Calculated properties

When Zn3Mg4O7 (R-3m, No. 166) (R-3m atomic arrangement with 14% mixed pairs) is calculated with PBEsol, the energy relative to the R-3m order with 43% unlike pairs is 2.723 meV/atom.
When Sn3Pb4Se7 (R3m, No. 160) is calculated with r2SCAN (remark: doubtful: it includes the strain energy of another functional's geometry), the energy relative to the R-3m order with 43% unlike pairs is -0.850 meV/atom.